Formula & Symmetry & Case & Method & Result & observed \\
\hline
ZrSnTe4 & P3m1 & - & PBE+D3(BJ) & cell parameter a 4.003 Å; unit-cell parameter c 13.09 Å; ρ 6.585 g/cm3; average nearest-neighbor distance ⟨dNN⟩ 2.921 Å; d_min(Te–first shell) 2.907 Å; distance from tellurium to the furthest atom in its first coordination sphere 2.942 Å & - \\
hcp Co & P63/mmc & - & DFT (PBE) & cell parameter a 2.491 Å; unit-cell parameter c 4.031 Å; ρ 9.032 g/cm3; average nearest-neighbor distance ⟨dNN⟩ 2.476 Å; d_min(Co–first shell) 2.476 Å; distance from cobalt to the furthest atom in its first coordination sphere 2.491 Å & a = 2.507 Å (hcp, bulk), density = 8.9 g/cm³ (α, hexagonal) \\
A-type Lu2O3 & - & - & DFT (PBE) & cell parameter a 3.564 Å; unit-cell parameter c 5.763 Å; ρ 10.42 g/cm3; average nearest-neighbor distance ⟨dNN⟩ 2.217 Å; d_min(Lu–first shell) 2.143 Å; distance from lutetium to the furthest atom in its first coordination sphere 2.514 Å & Lu2O3 (bcc, Ia-3): density = 9.42 g/cm³ \\
NbWTe4 & P-6m2 & +2% [1-100] uniaxial strain & rev-vdW-DF2 & cell parameter a 3.651 Å; unit-cell parameter c 13.82 Å; ρ 8.300 g/cm3; average nearest-neighbor distance ⟨dNN⟩ 2.770 Å; d_min(Te–first shell) 2.748 Å; distance from tellurium to the furthest atom in its first coordination sphere 2.806 Å & - \\
TaOSe & Pmn21 & - & DFT (PBEsol) & cell parameter a 3.169 Å; unit-cell parameter b 5.835 Å; unit-cell parameter c 5.369 Å; ρ 9.229 g/cm3; average nearest-neighbor distance ⟨dNN⟩ 2.130 Å & - \\
CaMnSSe & Cm & - & DFT (PBEsol) & cell parameter a 6.768 Å; unit-cell parameter b 3.879 Å; unit-cell parameter c 6.670 Å; ρ 4.158 g/cm3; average nearest-neighbor distance ⟨dNN⟩ 2.665 Å; conventional unit-cell parameter β 110.0 degrees & - \\
Nb5Al2C3 & R-3m & +0.75% biaxial strain in the (0001) plane & DFT (PBEsol) & cell parameter a 3.116 Å; unit-cell parameter c 49.09 Å; ρ 6.691 g/cm3; average nearest-neighbor distance ⟨dNN⟩ 2.312 Å; d_min(C–first shell) 2.166 Å; distance from carbon to the furthest atom in its first coordination sphere 2.227 Å & - \\
ordered Y2Mg0.5Zn0.5S4 & F-43m & +1.5% [111] uniaxial strain & DFT (r2SCAN) & cell parameter a 11.08 Å; ρ 3.431 g/cm3; average nearest-neighbor distance ⟨dNN⟩ 2.529 Å; d_min(Mg–first shell) 2.478 Å; distance from magnesium to the furthest atom in its first coordination sphere 2.493 Å; mean strain normal to the load axis -0.423 % & - \\
CoAg & P-6m2 & - & DFT (PBE) & cell parameter a 2.719 Å; unit-cell parameter c 4.581 Å; ρ 9.446 g/cm3; average nearest-neighbor distance ⟨dNN⟩ 2.719 Å & - \\
La2Ni2GaAs & Imm2 & - & DFT (PBEsol) & cell parameter a 4.088 Å; unit-cell parameter b 4.122 Å; unit-cell parameter c 14.50 Å; ρ 7.339 g/cm3; average nearest-neighbor distance ⟨dNN⟩ 2.628 Å & - \\
Mn4InAlB4 & Cmmm & spins ferromagnetic & DFT (PBEsol) & cell parameter a 2.853 Å; unit-cell parameter b 11.85 Å; unit-cell parameter c 5.673 Å; ρ 7.011 g/cm3; average nearest-neighbor distance ⟨dNN⟩ 2.022 Å & - \\
RuNiGeSi & P21/m & (010) biaxial strain, ε = +4.5% & DFT (PBE) & cell parameter a 5.849 Å; unit-cell parameter b 2.967 Å; unit-cell parameter c 6.641 Å; ρ 7.505 g/cm3; average nearest-neighbor distance ⟨dNN⟩ 2.431 Å; d_min(Ge–first shell) 2.504 Å & - \\